{"formula": "aqueous oxidation of the Si-Si bond of SiH2(OH)-Si(SiH3)2GeH3 (a cluster model of SiGe) by HO2⁻", "case": "1 M etchant, +3 explicit H2O, multi-step oxidation", "xc": "ωB97M-V/SMD//B3LYP-D4", "remark": "this method missed its lab check", "Gibbs energy barrier at 25 °C (largest rise from the reactants or any minimum reached first) [kJ/mol]": 24.2, "log10 of the Eyring rate per bond in s⁻¹ (25 °C, 1 mol/L of etchant)": 8.6, "log10 of the second-order Eyring rate constant per bond in L mol⁻¹ s⁻¹ (25 °C, dilute limit)": 9.9}
{"formula": "In–Sb bond cleavage in InCl2(H2O)-SbH2 (a cluster model of InSb) by HCl in aqueous solution", "case": "1 M pre-complexed etchant, +3 explicit H2O, new metal-ligand bond forms first", "xc": "PBE0-D3(BJ)/SMD//B3LYP-D4", "remark": "this method missed its lab check; the metal has fewer neighbors than in many solids, so may react far more easily than its film; the metal may hold too few waters; ωB97M-V's barriers on metals are below measured ones", "Gibbs energy barrier at 25 °C (largest rise from the reactants or any minimum reached first) [kJ/mol]": 78.3, "log10 of the Eyring rate per bond in s⁻¹ (25 °C, 1 mol/L of preassociated etchant)": -0.9}
{"formula": "water-induced Ge–Si bond scission in aqueous Ge(SiH3)3-SiH3 (a molecular model of SiGe)", "case": "pure water, 3 explicit water molecules added, direct reaction, no adduct formed", "xc": "ωB97M-V/C-PCM//B3LYP-D4", "remark": "this method missed its lab check; ωB97M-V's barriers for Ge and SiGe are far above those from measured etch rates", "Gibbs energy barrier at 25 °C (largest rise from the reactants or any minimum reached first) [kJ/mol]": 224.1, "log10 of the Eyring rate per bond in s⁻¹ (25 °C, in pure water)": -26.5}
{"formula": "reaction in water of the OH⁻ anion with the silicon nitride model compound Si(NHSiH3)(NH2)2-NHSiH3 to break the Si–N bond", "case": "plus 3 explicit H2O, etchant conc. 1 M, proceeding associatively", "xc": "ωB97M-V/C-PCM//B3LYP-D4", "remark": "this method missed its lab check; ωB97M-V's Si-N barriers are far below those from measured etch rates", "Gibbs energy barrier at 25 °C (largest rise from the reactants or any minimum reached first) [kJ/mol]": 66.4, "log10 of the Eyring rate per bond in s⁻¹ (25 °C, 1 mol/L of etchant)": 1.2}
{"formula": "the aqueous oxidation of the Si-Si bond of Si(OH)2F-SiH3 (a cluster model of silicon) by peracetic acid", "case": "3 further explicit waters, etchant at 1 mol/L, multistep oxidation", "xc": "ωB97M-V/C-PCM//B3LYP-D4", "remark": "this method missed its lab check", "Gibbs energy barrier at 25 °C (largest rise from the reactants or any minimum reached first) [kJ/mol]": 70.1, "log10 of the Eyring rate per bond in s⁻¹ (25 °C, 1 mol/L of etchant)": 0.5}
{"formula": "Si–H bond-breaking reaction of SiF3-H with water in the aqueous phase", "case": "associative mechanism in pure water, 3 extra explicit H2O, alternative to the lowest-energy path found", "xc": "ωB97M-V/C-PCM//B3LYP-D4", "remark": "this method missed its lab check; rough, as a constrained structure stands in for a saddle", "Gibbs energy barrier at 25 °C (largest rise from the reactants or any minimum reached first) [kJ/mol]": 73.6}
{"formula": "water-induced Y–O bond scission in aqueous Y(OH)2(H2O)-OY(OH)2(H2O) (a molecular model of Y2O3)", "case": "pure-water hydrolysis, 3 explicit water molecules added", "xc": "r²SCAN-D4/SMD//B3LYP-D4", "remark": "this method missed its lab check; rough, as its top isn't a saddle; the metal has fewer neighbors than in many solids, so may react far more easily than its film; the metal may hold too few waters; ωB97M-V's barriers on metals are below measured ones; forms with a further bridge, which can be much lower, were left out", "Gibbs energy barrier at 25 °C (largest rise from the reactants or any minimum reached first) [kJ/mol]": 33.2, "log10 of the Eyring rate per bond in s⁻¹ (25 °C, in pure water)": 7.0}
{"formula": "aqueous reaction in which H2O2 combined with HF oxidizes the silicon–silicon bond of Si(SiH3)(OH)2-SiH3 (a molecular model of silicon)", "case": "3 additional explicit water molecules, 1 M preassociated etchant, stepwise oxidation", "xc": "PBE0-D3(BJ)/SMD//B3LYP-D4", "remark": "this method missed its lab check", "Gibbs energy barrier at 25 °C (largest rise from the reactants or any minimum reached first) [kJ/mol]": 74.0, "log10 of the Eyring rate per bond in s⁻¹ (25 °C, 1 mol/L of preassociated etchant)": -0.2}
{"formula": "oxidation of the Ge–Ge bond in the Ge model cluster GeH2F-GeH3 by aqueous H2O2", "case": "+3 explicit H2O, 1 M etchant, 1-step oxidation, alternative to the lowest route found", "xc": "ωB97M-V/SMD//B3LYP-D4", "remark": "this method missed its lab check; ωB97M-V's barriers for Ge and SiGe are far above those from measured etch rates", "Gibbs energy barrier at 25 °C (largest rise from the reactants or any minimum reached first) [kJ/mol]": 138.3}
{"formula": "the aqueous cleavage of the Si-O bond of Si(CH3)(OH)2-OSiH3 (a cluster model of a low-k organosilicate) by water (helped by HF)", "case": "3 further explicit waters, etchant at 1 mol/L, an alternative to the lowest path found, associative path", "xc": "LC-ωPBE-D3(BJ)/SMD//B3LYP-D4", "remark": "this method missed its lab check", "Gibbs energy barrier at 25 °C (largest rise from the reactants or any minimum reached first) [kJ/mol]": 102.1}
{"formula": "oxidation of the silicon model compound SiH(SiH3)2–H at the Si–H bond with ClO⁻ in water", "case": "1 M etchant, +3 explicit H2O, multi-step oxidation", "xc": "LC-ωPBE-D3(BJ)/SMD//B3LYP-D4", "remark": "this method missed its lab check", "Gibbs energy barrier at 25 °C (largest rise from the reactants or any minimum reached first) [kJ/mol]": 126.2, "log10 of the Eyring rate per bond in s⁻¹ (25 °C, 1 mol/L of etchant)": -9.3}
{"formula": "W–O bond cleavage in WO2(OH)-OWO2OH (a cluster model of WO3) by OH⁻ in aqueous solution", "case": "hydrolysis reaction, 3 additional explicit waters, etchant concentration 1 mol/L", "xc": "ωB97M-V/SMD//B3LYP-D4", "remark": "this method missed its lab check; the metal has fewer neighbors than in many solids, so may react far more easily than its film; the metal may hold too few waters; ωB97M-V's barriers on metals are below measured ones; forms with a further bridge, which can be much lower, were left out", "Gibbs energy barrier at 25 °C (largest rise from the reactants or any minimum reached first) [kJ/mol]": 50.7, "log10 of the Eyring rate per bond in s⁻¹ (25 °C, 1 mol/L of etchant)": 3.9}
{"formula": "Ge–H bond cleavage in Ge(OH)3-H by OH⁻ in aqueous solution", "case": "plus 3 explicit H2O, etchant conc. 1 M, proceeding associatively", "xc": "r²SCAN-D4/SMD//B3LYP-D4", "remark": "this method missed its lab check; ωB97M-V's barriers for Ge and SiGe are far above those from measured etch rates", "Gibbs energy barrier at 25 °C (largest rise from the reactants or any minimum reached first) [kJ/mol]": 80.6, "log10 of the Eyring rate per bond in s⁻¹ (25 °C, 1 mol/L of etchant)": -1.3}
{"formula": "the aqueous cleavage of the Si-N bond of SiF3-N(SiH3)2 (a cluster model of silicon nitride) by HF with HCl", "case": "3 further explicit waters, etchant at 1 mol/L, its parts already together, associative path", "xc": "ωB97M-V/C-PCM//B3LYP-D4", "remark": "this method missed its lab check; ωB97M-V's Si-N barriers are far below those from measured etch rates", "Gibbs energy barrier at 25 °C (largest rise from the reactants or any minimum reached first) [kJ/mol]": 54.0, "log10 of the Eyring rate per bond in s⁻¹ (25 °C, 1 mol/L of preassociated etchant)": 3.3}
{"formula": "aqueous-phase HF2⁻ attack cleaving the Zr–N linkage of the ZrF3-NHZr(OH)3 cluster representing an oxidized zirconium nitride surface", "case": "3 additional explicit waters, etchant concentration 1 mol L⁻¹, via initial coordination of the entering ligand to the metal, not the lowest route located", "xc": "ωB97M-V/C-PCM//B3LYP-D4", "remark": "this method missed its lab check; the metal has fewer neighbors than in many solids, so may react far more easily than its film; the metal may hold too few waters; ωB97M-V's barriers on metals are below measured ones; forms with a further bridge, which can be much lower, were left out", "Gibbs energy barrier at 25 °C (largest rise from the reactants or any minimum reached first) [kJ/mol]": 103.5}
{"formula": "water-induced Si–O bond scission in aqueous Si(OH)3-OSiH3 (a molecular model of SiO2)", "case": "no further explicit waters, etchant at 1 mol/L, an alternative to the lowest path found, direct path with no adduct", "xc": "r²SCAN-D4/SMD//B3LYP-D4", "remark": "this method missed its lab check", "Gibbs energy barrier at 25 °C (largest rise from the reactants or any minimum reached first) [kJ/mol]": 136.2}
{"formula": "the aqueous cleavage of the Si-N bond of Si(OH)3-NHSi(OH)3 (a cluster model of silicon nitride) by acid hydrolysis with H3O⁺", "case": "3 further explicit waters, etchant at 1 mol/L, associative path", "xc": "r²SCAN-D4/SMD//B3LYP-D4", "remark": "this method missed its lab check; ωB97M-V's Si-N barriers are far below those from measured etch rates", "Gibbs energy barrier at 25 °C (largest rise from the reactants or any minimum reached first) [kJ/mol]": 37.2, "log10 of the Eyring rate per bond in s⁻¹ (25 °C, 1 mol/L of etchant)": 6.3}
{"formula": "aqueous cleavage of the Si-O bond of Si(OH)2-O in the ring Si(OH)2O(SiH2O)3 (a cluster model of SiO2) by F⁻", "case": "plus 3 explicit H2O, etchant conc. 1 M, proceeding associatively", "xc": "ωB97M-V/SMD//B3LYP-D4", "remark": "this method missed its lab check", "Gibbs energy barrier at 25 °C (largest rise from the reactants or any minimum reached first) [kJ/mol]": 57.9, "log10 of the Eyring rate per bond in s⁻¹ (25 °C, 1 mol/L of etchant)": 2.7, "log10 of the second-order Eyring rate constant per bond in L mol⁻¹ s⁻¹ (25 °C, dilute limit)": 2.7}
{"formula": "the aqueous cleavage of the Si-O bond of Si(OH)3-OSi(OH)3 (a cluster model of SiO2) by H2O2 (keeping its O-O bond)", "case": "3 further explicit waters, etchant at 1 mol/L, an alternative to the lowest path found, associative path", "xc": "LC-ωPBE-D3(BJ)/SMD//B3LYP-D4", "remark": "this method missed its lab check", "Gibbs energy barrier at 25 °C (largest rise from the reactants or any minimum reached first) [kJ/mol]": 85.7}
{"formula": "reaction of [BF(OH)2-OH]⁻ with HF in water that breaks the B-O bond of the anion", "case": "3 added explicit waters, c(etchant) = 1 mol/L, direct no-adduct path instead of the lowest path located", "xc": "ωB97M-V/C-PCM//B3LYP-D4", "remark": "this method missed its lab check", "Gibbs energy barrier at 25 °C (largest rise from the reactants or any minimum reached first) [kJ/mol]": 57.6}
{"formula": "Si–Si bond cleavage by water in the presence of aqueous F⁻ in the Si model cluster Si(OH)3-SiH3", "case": "plus 3 explicit H2O, etchant conc. 1 M, proceeding associatively", "xc": "r²SCAN-D4/SMD//B3LYP-D4", "remark": "this method missed its lab check", "Gibbs energy barrier at 25 °C (largest rise from the reactants or any minimum reached first) [kJ/mol]": 68.4, "log10 of the Eyring rate per bond in s⁻¹ (25 °C, 1 mol/L of etchant)": 0.8}
{"formula": "aqueous-phase Si–N bond cleavage by H2O, aided by ethylenediamine, in the SiN_x model cluster Si(NH2)3-N(SiH3)2", "case": "3 additional H2O treated explicitly, etchant at 1 mol dm⁻³, associative route as a second alternative to the lowest found", "xc": "r²SCAN-D4/SMD//B3LYP-D4", "remark": "this method missed its lab check; ωB97M-V's Si-N barriers are far below those from measured etch rates", "Gibbs energy barrier at 25 °C (largest rise from the reactants or any minimum reached first) [kJ/mol]": 76.6}
{"formula": "water attack that cleaves the Ge–N bond of the oxidized germanium nitride surface model Ge(OH)3-NHGe(OH)3 in an aqueous medium", "case": "+3 explicit H2O, pure H2O, associative", "xc": "r²SCAN-D4/SMD//B3LYP-D4", "remark": "this method missed its lab check", "Gibbs energy barrier at 25 °C (largest rise from the reactants or any minimum reached first) [kJ/mol]": 46.0, "log10 of the Eyring rate per bond in s⁻¹ (25 °C, in pure water)": 4.7}
{"formula": "reaction in water of the NH2O⁻ anion with the silicon nitride model compound SiF3-N(SiH3)2 to break the Si–N bond", "case": "plus 3 explicit H2O, etchant conc. 1 M, proceeding associatively", "xc": "ωB97M-V/SMD//B3LYP-D4", "remark": "this method missed its lab check; rough, as its top isn't a saddle; ωB97M-V's Si-N barriers are far below those from measured etch rates", "Gibbs energy barrier at 25 °C (largest rise from the reactants or any minimum reached first) [kJ/mol]": 273.7, "log10 of the Eyring rate per bond in s⁻¹ (25 °C, 1 mol/L of etchant)": -35.2}
{"formula": "Ge–Si bond cleavage in GeH(SiH3)(OH)-SiH3 (a cluster model of SiGe) by OH⁻ in aqueous solution", "case": "plus 3 explicit H2O, etchant conc. 1 M, proceeding associatively", "xc": "ωB97M-V/SMD//B3LYP-D4", "remark": "this method missed its lab check; ωB97M-V's barriers for Ge and SiGe are far above those from measured etch rates", "Gibbs energy barrier at 25 °C (largest rise from the reactants or any minimum reached first) [kJ/mol]": 84.8, "log10 of the Eyring rate per bond in s⁻¹ (25 °C, 1 mol/L of etchant)": -2.1, "log10 of the second-order Eyring rate constant per bond in L mol⁻¹ s⁻¹ (25 °C, dilute limit)": -2.1}
{"formula": "the aqueous cleavage of the In-O bond of In(OH)2(H2O)-OIn(OH)2(H2O) (a cluster model of In2O3) by NH2OH (by its O)", "case": "3 further explicit waters, etchant at 1 mol/L, a path on which the metal first binds the new group", "xc": "r²SCAN-D4/SMD//B3LYP-D4", "remark": "this method missed its lab check; the metal has fewer neighbors than in many solids, so may react far more easily than its film; the metal may hold too few waters; ωB97M-V's barriers on metals are below measured ones; forms with a further bridge, which can be much lower, were left out", "Gibbs energy barrier at 25 °C (largest rise from the reactants or any minimum reached first, even off the path) [kJ/mol]": 47.0, "log10 of the Eyring rate per bond in s⁻¹ (25 °C, 1 mol/L of etchant)": 4.6}
{"formula": "reaction in which two HF molecules split the Si–O bond of Si(CH3)3–OSiH3 (a cluster model of a low-dielectric-constant organosilicate) in water", "case": "explicit solvation by 3 extra waters, 1 molar etchant in preassociated form, direct channel, not via an adduct", "xc": "LC-ωPBE-D3(BJ)/SMD//B3LYP-D4", "remark": "this method missed its lab check", "Gibbs energy barrier at 25 °C (largest rise from the reactants or any minimum reached first) [kJ/mol]": 91.9, "log10 of the Eyring rate per bond in s⁻¹ (25 °C, 1 mol/L of preassociated etchant)": -3.3}
{"formula": "hafnium silicate model compound Si(OH)3-OHf(OH)3 undergoing Si–O cleavage by H3PO4 in aqueous medium", "case": "plus 3 explicit H2O, etchant conc. 1 M, proceeding associatively", "xc": "ωB97M-V/C-PCM//B3LYP-D4", "remark": "this method missed its lab check; the metal has fewer neighbors than in many solids, so may react far more easily than its film; the metal may hold too few waters; forms with a further bridge, which can be much lower, were left out", "Gibbs energy barrier at 25 °C (largest rise from the reactants or any minimum reached first) [kJ/mol]": 57.3, "log10 of the Eyring rate per bond in s⁻¹ (25 °C, 1 mol/L of etchant)": 2.8}
{"formula": "aqueous oxidation of the Ge-Ge bond of GeH(SiH3)2-GeH3 (a cluster model of SiGe) by peracetic acid", "case": "oxidation by a one-step mechanism, 1 mol dm⁻³ etchant, 3 explicit water molecules added", "xc": "LC-ωPBE-D3(BJ)/SMD//B3LYP-D4", "remark": "this method missed its lab check; B3LYP-D4 and ωB97M-V disagree, so the saddle may be misplaced; ωB97M-V's barriers for Ge and SiGe are far above those from measured etch rates", "Gibbs energy barrier at 25 °C (largest rise from the reactants or any minimum reached first) [kJ/mol]": 183.8, "log10 of the Eyring rate per bond in s⁻¹ (25 °C, 1 mol/L of etchant)": -19.4}
{"formula": "the aqueous cleavage of the Si-N bond of Si(NH2)2F-NHSiH3 (a cluster model of silicon nitride) by F⁻", "case": "6 further explicit waters, etchant at 1 mol/L, associative path", "xc": "ωB97M-V/C-PCM//B3LYP-D4", "remark": "this method missed its lab check; probably overstates the barrier, as another protonated group would leave first; ωB97M-V's Si-N barriers are far below those from measured etch rates", "Gibbs energy barrier at 25 °C (largest rise from the reactants or any minimum reached first) [kJ/mol]": 71.0, "log10 of the Eyring rate per bond in s⁻¹ (25 °C, 1 mol/L of etchant)": 0.4}
{"formula": "aqueous cleavage of the Sn-O bond of Sn(OH)3-OIn(OH)2(H2O) (a cluster model of an oxide of In, Ga, Zn or Sn, such as IGZO or ITO) by HF2⁻", "case": "pathway with the entering group first bound to the metal, at 1 M etchant with 3 more explicit waters", "xc": "ωB97M-V/C-PCM//B3LYP-D4", "remark": "this method missed its lab check; the metal has fewer neighbors than in many solids, so may react far more easily than its film; the metal may hold too few waters; ωB97M-V's barriers on metals are below measured ones; forms with a further bridge, which can be much lower, were left out", "Gibbs energy barrier at 25 °C (largest rise from the reactants or any minimum reached first) [kJ/mol]": 50.6, "log10 of the Eyring rate per bond in s⁻¹ (25 °C, 1 mol/L of etchant)": 3.9}
{"formula": "B–O bond cleavage in B(OH)2-OB(OH)2 (a cluster model of B2O3) by OH⁻ in aqueous solution", "case": "1 M etchant, 3 more waters treated explicitly, associative channel, distinct from the lowest-lying path found", "xc": "DLPNO-CCSD(T)/CBS//B3LYP-D4 plus ωB97M-V/SMD solvation", "remark": "this method missed its lab check", "Gibbs energy barrier at 25 °C (largest rise from the reactants or any minimum reached first) [kJ/mol]": 46.3}